compound; space group; theory; mean atomic volume [Å3/atom]
orthorhombic AgCu7; Pmmm; DFT-r2SCAN; 12.2
CdAl4Sb4S; R3m; r²SCAN+rVV10; 28.4
hexagonal C3SiZr4; P63/mmc; DFT-r2SCAN; 14.7
rhombohedral AuIrTh2; R-3m; DFT-r2SCAN; 26.8
trigonal AlH6LiMg; P321; DFT-r2SCAN; 8.8
Ta5Ru6Cu; Immm; DFT-r2SCAN; 15.2
LiSnVO4; Imma; r²SCAN+U+rVV10; 11.4
orthorhombic Mg2O3Zn; Imm2; r²SCAN+rVV10; 11.7
rhombohedral BaINSr; R-3m; r²SCAN+rVV10; 28.8
LaPtGe; I41md; DFT-r2SCAN; 23.1
orthorhombic GaLa2Ni; Amm2; DFT-r2SCAN; 25.9
Hf15SiO32; P1; DFT-HSE06; 11.4